{"formula": "B at the coincidence interface of Cu(111) with N-terminated TiN(111)", "case": "most stable interstitial site, one solute atom per 0.66 nm², matched at 4:3 surface cells, rotated by 30°, TiN strained by -2.4% and -2.4%", "xc": "DFT (r2SCAN)", "remark": "not checked against measurements; an idealized interface, with no sites tried inside the TiN", "segregation energy from an interstitial site in bulk Cu (negative if bound) [eV]": -1.19}
{"formula": "O impurity at the fcc-Cu Σ13(510)[001] STGB", "case": "one solute atom per 0.98 nm²", "xc": "DFT (PBEsol)", "remark": "the same calculation in r2SCAN missed its lab check", "segregation energy from an interstitial site in bulk Cu (negative if bound) (most stable site) [eV]": -1.32}